Simulation summary

We ran HSE06 on interstitially incorporated O close to where the SiO2 film meets the 4H-SiC(11-20) substrate (0.0 Å into the amorphous SiO2 from interface 1, bonded to 3 Si at charge +2, bonded to 2 Si at charge -2) (remark: one site in one model; includes a wider rearrangement of the stack; the defect moves or rebonds away from this site; its depth differs with its charge; this method missed its lab check) and found that its effective correlation energy U_eff at charge state +1 is -0.65 eV and its effective correlation energy U_eff at charge state 0 is 2.83 eV.